the gas-phase reaction Mo(CH2CHCHCH2)3 → Mo(CH2CHCHCH2)2 + CH2CHCHCH2 was studied in a collision-limit estimate on ωB97M(2)//PBE0-D3(BJ) with Lindemann falloff (remark: not checked against measurements; far from the other functionals; a ground state's spin is unsure; the products need a change of spin), where its log10 of the upper-bound rate coefficient in s⁻¹ (300 °C, 100 Pa N₂ buffer gas) equals 2.9. An O atom (bonded to 1 In, 1 Ga and 2 Zn at 1.82 to 2.38 Å) in amorphous InGaZnO4 (cooled at 3 K/ps) (defect-free, quenched sample 3) was studied in HSE06 on r²SCAN geometries (remark: such values missed their lab check; a learned potential made the glass), where its ¹⁷O quadrupolar coupling constant C_Q equals -3.56 MHz. the reaction 5 TaF5(g) + 37/4 SiCl4(g) + 37/2 H2(g) → Ta5Si3(s) + 25/4 SiF4(g) + 37 HCl(g) was studied in rev-vdW-DF2 (remark: this method missed its lab check, putting depositions too far uphill), where its electronic energy of reaction equals 18.23 eV, its reaction free energy at 200 °C with each gas at 1 bar equals 11.02 eV, its reaction free energy at 300 °C with each gas at 1 bar equals 9.47 eV and its reaction free energy at 400 °C with each gas at 1 bar equals 7.95 eV. A free-standing 0.18 nm thick (010) film of orthorhombic Ni₂Si (Pnma) (1 atomic layer) was studied in RPBE on rescaled r²SCAN geometries (remark: this method missed its lab check on elements' work functions), where its electron work function equals 4.97 eV. Within r²SCAN+rVV10, a neutral Si atom on Al's site in pristine (112̄0) facet of AlN (1.07 nm² cell) (remark: the reference has a trapped carrier, so it depends on that one's depth) is found to have a change in the cell's outward dipole (with Si in the top atomic layer, from the slab with Si in the fifth atomic layer) of 0.74 e Å, a change in the cell's outward dipole (with Si in the second atomic layer, from the slab with Si in the fifth atomic layer) of 0.55 e Å and a change in the cell's outward dipole (with Si in the third atomic layer, from the slab with Si in the fifth atomic layer) of 0.41 e Å. Within HSE06, O interstitial in an amorphous Ga-Zn mixed oxide (Ga:Zn = 1:2 by moles of metal) (at a site where it rests at charge 0 as a peroxide ion, with O bonded to Zn at 1.97 Å, Ga at 2.21 Å, Zn at 2.24 Å, and O bonded to Zn at 1.93 Å, Zn at 2.00 Å, Fermi level at the conduction band minimum, against ½O2) (remark: a learned potential made the glass; not checked against measurements, and a related check on crystals missed; one site in one model) is found to have an E_f (q = 0) of 1.00 eV. An O atom (bonded to 3 Ga at 1.89 to 1.97 Å) in amorphous In-Ga mixed oxide with a molar In-to-Ga ratio of 1:5 (defect-free, quenched sample 1) was studied in HSE06 on r²SCAN geometries (remark: such values missed their lab check; a learned potential made the glass), where its ¹⁷O quadrupolar coupling constant C_Q equals 7.40 MHz. the gas-phase reaction MgCpEt → MgCp + Et was studied in a collision-limit estimate on ωB97M(2)//PBE0-D3(BJ) (remark: not checked against measurements), where its log10 of the upper-bound first-order rate constant (s⁻¹) in the high-pressure limit at 200 °C equals -7.7, its log10 of the upper-bound first-order rate constant (s⁻¹) in the high-pressure limit at 300 °C equals -3.1 and its log10 of the upper-bound first-order rate constant (s⁻¹) in the high-pressure limit at 400 °C equals 0.1.